[r2SCAN with spin–orbit coupling] CsNaMg₂As₂ (P4mm, #99): r2SCAN gap with the coupling = 1.17 eV
[r2SCAN with spin–orbit coupling] Cs3AuSi4 (Pmmn): r2SCAN gap with the coupling = 0.93 eV